compound & space group & method & result \\
\hline
WVTa14 & Cmmm & r²SCAN & mean Bader charge (Ta) 0.04 e; mean Bader charge (V) 0.44 e; mean Bader charge (W) -1.06 e \\
Co5Si3 & P63/mcm & r²SCAN & mean Bader charge (Co) -0.18 e; mean Bader charge (Si) 0.30 e \\
NiZnCaF6 & P42nm & r2SCAN+U & mean Bader charge (Ca) 1.69 e; mean Bader charge (Zn) 1.53 e; mean Bader charge (Ni) 1.51 e; mean Bader charge (F) -0.79 e \\
C2H4N4S & P21/c & r2SCAN+rVV10 & mean Bader charge (C) 1.36 e; mean Bader charge (H) 0.48 e; mean Bader charge (N) -1.32 e; mean Bader charge (S) 0.65 e \\
anti-Th3P4-type Gd4Sb3 & - & r2SCAN+rVV10 & mean Bader charge (Gd) 1.33 e; mean Bader charge (Sb) -1.77 e \\
SnCa2SrO & P4/mmm & r²SCAN & mean Bader charge (Sr) 1.33 e; mean Bader charge (Ca) 1.37 e; mean Bader charge (Sn) -2.51 e; mean Bader charge (O) -1.57 e \\
WRb2Cl4F2 & C2/m & r2SCAN+U+rVV10 & mean Bader charge (Rb) 0.89 e; mean Bader charge (W) 2.37 e; mean Bader charge (Cl) -0.67 e; mean Bader charge (F) -0.74 e \\
Pt2Sc & I41/amd & r²SCAN & mean Bader charge (Sc) 1.68 e; mean Bader charge (Pt) -0.84 e \\